zirconium carbide Zr3C2 [R-3m], (11-20) facet, 6.6 Å thick film / DFT-PBEsol / mean density of states in a window of roughly ±0.2 eV centred on EF 0.805 states/eV per atom
Pt3Te2 [R32], (10-10) surface, 7.8 Å film / SCAN+rVV10 / mean density of states in a window of roughly ±0.2 eV centred on EF 0.387 states/eV per atom
intermetallic Ir4Zn5, (110)-oriented film, parent-cubic {100} orientation, thickness of about 11 Å, with replacement of the outermost zinc by lithium / DFT (r2SCAN) / mean density of states in a window of roughly ±0.2 eV centred on EF 0.936 states/eV per atom
ZnIn8, (100) film, about 10 Å thick ({110} on the underlying cubic axes), with Hg for the outermost In / DFT (r2SCAN) / mean density of states in a window of roughly ±0.2 eV centred on EF 0.339 states/eV per atom